Computed values

crystal	space group	case	functional	remark	bulk modulus [GPa]
K<sub>2</sub>Ta<sub>2</sub>Se<sub>3</sub>S	No. 156	-	PET-OMat-S (machine-learned potential)	-	64
SrPtIn<sub>6</sub>	No. 123	-	MACE-MPA-0 (machine-learned potential)	-	47
CsKGe<sub>2</sub>P<sub>2</sub>	No. 156	-	PET-OMat-S (machine-learned potential)	-	32
Sr<sub>4</sub>CuAuSb<sub>2</sub>	No. 123	-	MACE-MPA-0 (machine-learned potential)	-	31
PtCuPS<sub>2</sub>	No. 36	-	r2SCAN	-	130
ZrTaMo<sub>6</sub>	No. 38	-	PBEsol	-	240
vanadium ditelluride (VTe<sub>2</sub>)	No. 205	-	r²SCAN+rVV10	-	62
AgCu<sub>2</sub>Sn<sub>4</sub>	No. 166	-	PBEsol	-	79
ZrCo3Ge2Si2	Pm	-	MACE-MPA-0 (machine-learned potential)	-	134
SrIrCo	Imma	-	SevenNet-0 (machine-learned potential)	-	80
Al<sub>2</sub>AgAuO<sub>4</sub>	No. 187	-	SevenNet-l3i5 (machine-learned potential)	-	160
FeNi7	P-6m2	-	PET-OMat-S (machine-learned potential)	-	184
calcium nickel nitride (CaNiN)	No. 131	-	r2SCAN	-	117
Mn<sub>3</sub>Pd<sub>4</sub>	No. 12	-	PET-OMat-S (machine-learned potential)	not the ground state	116
SrMnSi	No. 129	-	PBEsol	-	34
Ge4Sn4S2Te5Se	P2/m	-	PET-OMat-S (machine-learned potential)	-	46
Ag<sub>2</sub>NiSn	No. 156	-	PET-OMat-S (machine-learned potential)	-	80
dicobalt nitride (Co<sub>2</sub>N)	No. 60	-	r2SCAN	-	290
Pt<sub>4</sub>CoNi<sub>5</sub>	No. 123	-	PBEsol	-	249
Ta<sub>2</sub>CrFe	No. 221	-	MACE-MPA-0 (machine-learned potential)	-	248
Sr<sub>2</sub>Pd<sub>4</sub>As<sub>3</sub>Pb	No. 115	-	PET-MAD-S 1.6 (machine-learned potential)	-	85
Ag5Ga4	I4/mmm	-	PET-OMAD-S (machine-learned potential)	-	87
Ag2InBS4	I-4	-	PET-OMAD-S (machine-learned potential)	-	76
Hf<sub>5</sub>MoNi<sub>4</sub>	No. 123	-	r2SCAN	-	159
RbAgSiF<sub>6</sub>	No. 149	-	SevenNet-0+D3(BJ) (machine-learned potential)	-	23
MnMo5	Cmmm	-	PET-OMat-S (machine-learned potential)	not the ground state	218
MgAg<sub>2</sub>GeTe<sub>4</sub>	No. 1	-	PET-OMAD-S (machine-learned potential)	-	43
MgCu<sub>2</sub>HfTe<sub>4</sub>	No. 121	-	r2SCAN	-	49
HfRu<sub>2</sub>Cu	No. 123	-	r2SCAN	-	221
LuHfZr<sub>2</sub>N<sub>4</sub>	No. 10	-	SevenNet-l3i5 (machine-learned potential)	-	242
Ag2Zn3In3	R32	on the lattice of Ag2Zn3Al3	PET-OMat-S (machine-learned potential)	-	145
SrMg<sub>2</sub>Ag<sub>2</sub>	No. 139	-	HSE06	-	39